Calculated properties

a bilayer of GaSe-type Ga2SeTe (Te-Ga-Ga-Se from the bottom) on ZrSe2 midway between AbC AbbA and AbC BccB stacking (sites lettered from the bottom, anions in capitals, strained to a common lattice) was studied in rev-vdW-DF2 (remark: not checked against measurements; rough, as the gap is nearly or fully closed; sensitive to the choice of valence shells), where its energy relative to AbC AbbA stacking equals 25.40 meV per unit cell and its interlayer spacing between the facing atomic planes equals 3.339 Å.
Within optB86b-vdW, a parallel bilayer of GaSe-type InS on ZrSe2 midway between AbC AbbA and AbC BccB stacking (sites lettered from the bottom, anions in capitals, strained to a common lattice) (remark: not checked against measurements; sensitive to the choice of valence shells) is found to have an energy relative to AbC AbbA stacking of 26.37 meV per unit cell and an interlayer spacing between the facing atomic planes of 3.122 Å.